formula	space group	case	expt.	theory	remark	result
monoclinic O16Rh3ScV4	C2/m, monoclinic	-	-	DFT (r2SCAN)	-	ΔE_f -2.17 eV atom⁻¹
rhombohedral AuBi8Pt3	R-3, rhombohedral	-	-	r²SCAN+rVV10	-	ΔE_f -0.20 eV atom⁻¹
CH4 on Ca in MgO(001) at +2% strain	-	-	-	PBE-D3	-	adsorbate–site distance 3.03 angstrom; vacuum level shift -0.19 eV
rhombohedral Ca2Ir3Si	R-3m, rhombohedral	(10-11) facet	-	DFT (r2SCAN)	-	γ_surf 1.41 J/m2
cubic AgMgPt6	Fm-3m, cubic	(111) facet	-	DFT (PBE)	-	γ_surf 1.31 J/m2
monoclinic Cu3Se2Tl	C2/m, monoclinic	-	-	DFT (r2SCAN)	-	ΔE_f -0.24 eV atom⁻¹
tetragonal LaMg4Pr	P4/nmm, tetragonal	hydrogen at an interstitial site	-	DFT (r2SCAN)	4f moments left out	H binding energy (one added atom) 0.61 eV; volume change on inserting one H atom -3.8 Å3; change in total magnetic moment of the cell on adding one H atom -0.45 μB
Y2MgTe4	Fd-3m	-	-	r²SCAN+rVV10	-	mass density 4.86 g/cm^3; formation energy ΔE_cp relative to the most competing phases 12 meV per atom; E_coh 4.42 eV atom⁻¹
orthorhombic BaCu4Se4Sr	Pmn21, orthorhombic	-	-	r²SCAN+rVV10	-	cell volume per atom 20.7 A^3/atom
monoclinic BrInTe	P21/c, monoclinic	(111) facet	-	r²SCAN+rVV10	-	γ_surf 0.24 J/m2
hexagonal Mg2Ni	-	-	density = 3.46 g/cm³ (Mg2Ni type)	DFT (r2SCAN)	-	mass density 3.55 g/cm^3; formation energy ΔE_cp relative to the most competing phases -32 meV per atom; E_coh 2.81 eV atom⁻¹; DOS at E_F 0.47 per eV per atom
HfO2: polar orthorhombic HfO2 with 2 O, 1 Zr and 2 H added, and 1 Hf removed, in charge state +2, structure e2c717	-	-	-	our DFT code (PBEsol)	-	relative energy (starting structure = 0) -1.16 eV
Si(111) surface with 2/3 ML CH3 and 1/3 ML I at a strain of −1.7%	-	-	-	VASP (HSE06)	-	ionization potential 4.74 eV; E_ea 3.75 eV
cubic Cl6LiRb2Sc	Fm-3m, cubic	-	-	r²SCAN+rVV10	-	magnetic moment per atom 0.00 μB/atom
cubic BeTi	Pm-3m, cubic	-	-	DFT (r2SCAN)	-	ΔE_f -0.16 eV atom⁻¹
tetragonal O5PRe	P4/n, tetragonal	-	-	DFT (r2SCAN)	-	mass density 6.00 g/cm^3; E_coh 5.45 eV atom⁻¹
Bi2Pd2Pt7Te6	R3m	-	-	a learned potential, which relaxed it where DFT didn't	-	MLIP-relaxed volume 22.00 A^3/atom; MLIP formation energy of the MLIP-relaxed structure -0.257 eV atom⁻¹; energy above hull after MLIP-only relaxation 44 meV per atom
BaTa2O6	P-31m	-	BaTa2O6 (orthorhombic): band gap = 4.1 eV	hybrid DFT (HSE06)	-	calculated E_gap 5.96 eV
SnO grown in a hydrogen ambient (10^0 bar, 700 °C, anion share 1) with Li at a doping level of 10^19.6 cm⁻³	-	-	-	our DFT code (r²SCAN)	hydrogen from H2 or its compound with the anion, whichever gives it the lower chemical potential	base-10 logarithm of the hole concentration per cm³ 19.62; decimal logarithm of the compensation charge density in cm⁻³ 12.24; μ − μ_sat -0.204 eV
triclinic HgO3Sb	P-1, triclinic	-	-	DFT (r2SCAN)	-	ΔE_f -1.07 eV atom⁻¹
Pb5Sn4Te10	R-3m	-	-	DFT (r2SCAN)	-	mass density 7.14 g/cm^3; E_coh 2.97 eV atom⁻¹; DOS at E_F 0.533 per eV per atom
C15 NaPt2	Fd-3m, cubic	-	-	DFT (PBE)	-	ΔE_f -0.36 eV atom⁻¹
tetragonal AlF4K	P4/mbm, tetragonal	-	-	hybrid DFT (HSE06)	-	calculated lowest direct bandgap 9.58 eV
Pt-covered Ru(0001) strained by −1.5% at a temperature of 300 °C and a pressure of 100 Pa	-	-	-	our DFT code (PBE)	-	lowest exchange energy E_ex with the second layer 0.48 eV; O + H activation energy E_a 0.65 eV; E_act for OH + H 0.25 eV; common logarithm of the cleaning duration in seconds -5.01
rhombohedral KPrTe2	R-3m, rhombohedral	substitutional antimony impurity at the tellurium site	-	r²SCAN+rVV10, against HSE06's band edges	4f levels left out	ionisation energy of the defect's deepest level with respect to the closer band edge 0.71 eV; E_A − E_V 0.71 eV
TiC/2.1 nm HfO2/0.5 nm SiO2 (O-plane vacancies: 3, contact-plane vacancies: 4, 2nd plane: 2 N + 1 O)	-	-	-	DFT (PBEsol)	-	work of separation 9.70 J/m2
cubic AcAuH2	Fm-3m, cubic	(311) facet	-	r²SCAN+rVV10	-	E_vac − E_F 3.18 eV
ThPd2	Cmcm	-	-	DFT (r2SCAN)	-	cell volume per atom 20.7 A^3/atom
GeSi grown at 900 °C with 50% Si and Ga doping of 10^18.7 cm⁻³	-	-	-	VASP (PBEsol)	-	base-10 logarithm of the hole concentration per cm³ 18.73; μ − μ_sat -0.684 eV
monoclinic F6K3Rh	P21/c, monoclinic	-	-	DFT (r2SCAN)	-	cell volume per atom 16.7 A^3/atom
monoclinic F8PdSn	C2, monoclinic	(100) facet	-	rev-vdW-DF2	-	γ_surf 0.28 J/m2
NiSbS	P213	(210) surface, no spin	-	r²SCAN+rVV10	-	E_vac − E_F 4.73 eV